First-principles data

According to B3LYP-D4/C-PCM with no outer waters, aqueous [Zn(C6H5O)(H2O)5]⁺ (octahedral, singlet, ligand bound by 1 phenolic O; ligand, in any protonation state: phenolate) has a maximum harmonic frequency ω_max of 3829 1/cm.
According to B3LYP-D4/C-PCM with no outer waters, [Nb(O₂)₃(H₂O)]⁻(aq) (roughly capped octahedral, singlet, ligand bound by 6 O; ligand, in any protonation state: peroxide) has a maximum harmonic frequency ω_max of 3795 1/cm.